Calculated properties

rev-vdW-DF2//r²SCAN+rVV10 run on W(110) (clean surface), reaction [C4H9S]* + HfCp(OMe)3 → OMe* + [C4H9S]Hf(C5H5)(OMe)2 (HfCp(OMe)3 = (cyclopentadienyl)trimethoxohafnium) at a full inhibitor layer of butanethiol (bound by BuSH → C4H9S* + ½ H2; 6.1 per nm²), less one molecule per cell,, surface cell area 1.48 nm² (remark: not checked against measurements; from a constrained structure, not a true saddle; the reference layer relaxed to a lower form) finished: ΔE‡ relative to the separated reactants = 3.31 eV, surface reaction barrier starting from the adsorbed state = 3.95 eV
rev-vdW-DF2//r²SCAN+rVV10 run on Cu(111) (clean surface), reaction [C2H3O2]* + HfCpCl3 → Cl* + [C2H3O2]Hf(C5H5)Cl2* (HfCpCl3 = trichloro(cyclopentadienyl)hafnium) at a full inhibitor layer of acetic acid (bound by AcOH → C2H3O2* + ½ H2; 6.7 per nm²), surface cell area 1.48 nm² (remark: not checked against measurements) finished: ΔE‡ relative to the separated reactants = 0.73 eV, surface reaction barrier starting from the adsorbed state = 1.10 eV, reaction energy to the adsorbed products, relative to the separated reactants = -0.65 eV
optB88-vdW//r²SCAN+rVV10 run on a-HfO2 with an OH site density of 6.7 sites/nm², reaction O-[C2H6ClSi]* + HfCl4 → O-HfCl3* + [C2H6ClSi]Cl at a full inhibitor layer of dichlorodimethylsilane (bound by SiMe2Cl2 + H* → SiC2H6Cl* + HCl; 3.3 per nm²), surface cell area 1.19 nm² (remark: not checked against measurements; from a constrained structure, not a true saddle; one patch of a glass that a learned potential made) finished: ΔE‡ relative to the separated reactants = 1.51 eV, surface reaction barrier starting from the adsorbed state = 2.34 eV
rev-vdW-DF2//r²SCAN+rVV10 run on Ru(0001) (clean surface), reaction [C8H20NSi]* + Hf(NMe2)4 → NMe2* + [C8H20NSi]Hf(NMe2)3* (Hf(NMe2)4 = tetrakis(dimethylamido)hafnium) at a full inhibitor layer of butyl(dimethylamino)dimethylsilane (bound by SiMe2(nBu)(NMe2) → SiC8H20N* + ½ H2; 1.9 per nm²), less one molecule per cell,, surface cell area 1.57 nm² (remark: not checked against measurements; from a constrained structure, not a true saddle) finished: ΔE‡ relative to the separated reactants = 0.70 eV, surface reaction barrier starting from the adsorbed state = 2.46 eV
HSE06-D3(BJ)//r²SCAN+rVV10 run on a-SiO2 with an OH site density of 4.1 sites/nm², reaction O-[C3H9Si]* + AlH3(NMe3) → O-AlH2(NMe3)* + [C3H9Si]H (AlH3(NMe3) = trihydrido(trimethylamine)aluminium) at a full inhibitor layer of (dimethylamino)trimethylsilane (bound by SiMe3(NMe2) + H* → SiC3H9* + C2H7N; 2.8 per nm²), less one molecule per cell,, surface cell area 1.45 nm² (remark: not checked against measurements; from a constrained structure, not a true saddle; one patch of a glass that a learned potential made; the slab has a lower form) finished: ΔE‡ relative to the separated reactants = 0.38 eV, surface reaction barrier starting from the adsorbed state = 1.06 eV
optB88-vdW//r²SCAN+rVV10 run on TiN(111) slab with NH groups filling all the positions that would continue the N sublattice, reaction N-H* + MoF6 → N-MoF5* + HF, surface cell area 0.93 nm² (remark: r2SCAN+rVV10 missed its lab check on barriers) finished: ΔE‡ relative to the separated reactants = -0.05 eV